Calculated properties

YBr2Cl [P1, triclinic] | HSE06+D3(BJ) | volume per atom: 32 Å³ per atom
InZn2AgSe4 [I-42m, tetragonal], -3% biaxial strain in the (001) plane | PET-OMat-S+D3(BJ) (machine-learned potential) | lowest ω_opt(Γ) (< 0 if imaginary): 34.17 cm⁻¹
RhOsFeGe [F-43m, cubic] | SevenNet-0 (machine-learned potential) (remark: without LO-TO splitting) | highest Γ-point phonon frequency: 223 cm⁻¹
Al6Rh3NiNb2 [I4mm, tetragonal] | PET-OMat-S (machine-learned potential) | E_f: -0.7 eV/atom
MnBaGe [P4/nmm, tetragonal], -2% biaxial strain in the (100) plane | r2SCAN+rVV10 | magnetic moment per atom: 1.3 μB/atom
Pd3NaAg2O6 [P2/m] | r2SCAN | density of electronic states g(E) within roughly 0.4 eV on either side of the Fermi level: 0.395 states/eV per atom
ordered Mg0.75Hg0.25Se [Pm-3m, cubic] | MS2 | calculated energy band gap: 0.0 eV
Mn2SrP2 [P-3m1, trigonal] | HSE06 (remark: doubtful: it relaxed to a cell whose proportions differ from the given one's by over 8%) | magnetic moment per atom: 2.0 μB/atom